r²SCAN+D3(BJ)-ATM gives lithium incorporated on the gold sublattice (Li_Au) (site 4 of 5) in tetragonal Mg₃Au₁₂In (P4/mmm, no. 123) (1 in 24) a substitution energy of -0.6 eV.
DFT (r2SCAN) gives the (11-20) surface of Sr2AgO2Br (R-3m) (6.0 Å film) an ionization energy of 3.9 eV.
MACE-MPA-0 (machine-learned potential) gives triclinic Lu₃Sc₃Se₄S₄ (P1̄, no. 2) a shear modulus (Hill average) of 36.60 GPa, a Young's modulus (Hill average) of 88.49 GPa, a highest zone-centre vibration of the computed cell of 295.7 cm⁻¹, an energy of mixing from Sc3Se2S2 and Lu3Se2S2 in the C2/m structure of 7.475 meV/atom, a Poisson's ratio (Hill average) of 0.209 and a longitudinal speed of sound in a polycrystal of 4.164 km/s.
r²SCAN+D4+SOC predicts that the (112̄0) surface of rhombohedral ordered Cd₀.₈Zn₀.₂S (R3m, no. 160) (6.1 Å film) (remark: doubtful: it includes the strain energy of another functional's geometry) has a surface energy of 0.6 J/m2.
DFT (PBEsol) predicts that the (10-11) surface of YFe6Si6 (P6/mmm) (3.7 Å film) has a density of states within about 0.2 eV of the Fermi level of 0.922 states/eV per atom, a spin polarisation near the Fermi level of -13.85 % and a largest spin moment on one atom of 2.215 μB.
MACE-MPA-0 (machine-learned potential) gives TiAu3Zn3 (R-3) a formation energy of -0.2 eV/atom.
OFR2 gives iridium incorporated on the silicon sublattice (Ir_Si) in 1T-SiTe₂ (P3̄m1, no. 164) (1 in 9) (remark: doubtful: it includes the strain energy of another functional's geometry) a substitution energy of -1.6 eV.
DFT (PBEsol) predicts that Ag substituting for Cu (site 2 of 2) in Cu3SbTe4 (I-42m) (1 in 12) has a substitution energy of 0.2 eV.
DFT (r2SCAN) gives Sr2AuAl7 (P4mm) a density of states within about 0.4 eV of the Fermi level of 0.284 states/eV per atom.
DFT (PBEsol) gives neutral cobalt on the aluminum site (Co_Al) (next to 4 Co and 4 Ta) in tetragonal TiTaCo₂Al₄ (P4mm, no. 99) (32-atom cell) a density of states within about 0.4 eV of the Fermi level of 0.758 states/eV per atom, a spin polarisation near the Fermi level of 0.54 %, a net spin moment of the cell of 1.559 μB and a largest spin moment on one atom of 0.781 μB.
DFT (r2SCAN) predicts that Pt substituting for Ti (site 1 of 2) in Ti2Si2MoC5 (P3m1) (1 in 8) has a density of states within about 0.4 eV of the Fermi level of 0.244 states/eV per atom.
PBEsol+D3(BJ) gives tetragonal SrLaGe₄ (I4̄m2, no. 119) a density of states within about 0.2 eV of the Fermi level of 0.412 states/eV per atom.